Computed values

## cesium oxide (Cs2O) (space group R-3m), (11-20) surface plane, 10.7 Å film
PBE results
EA: 1.56 eV
expt.: Cs2O (R-3m): electron affinity = 0.6 eV

## rhombohedral germanium telluride, neutral antisite germanium on the tellurium sublattice (GeTe), under -1.5% of biaxial strain in the (0001) plane, 32-atom cell, Ge-rich
PBEsol results
E_form: 1.00 eV

## vanadium nitride (VN) (space group P63mc), (11-20) surface plane, 4.5 Å film
PBEsol results
workfunction: 3.85 eV
expt.: VN (Fm-3m): work function = 3.56 eV

## Lu2NbVO8 (space group I-4), neutral interstitial lithium atom (Li_{i}), 24-atom cell, from the pure elements
LAK results
remark: doubtful: it includes the strain energy of another functional's geometry
E_form: -0.32 eV